Computed values

Calculations on an O vacancy with 2 N in place of 2 O beside it near the interface of amorphous SiO2 on amorphous InGaZnO4 (model 2) (1.2 Å into the amorphous InGaZnO4 from interface 1) with HSE06 hybrid DFT (remark: one site in one model) yield a spin-only total magnetic moment of the supercell, charge state +1 of 1 μ_B and a maximum on-site spin moment from Hirshfeld partitioning, on N, charge state +1 of 0.81 μ_B.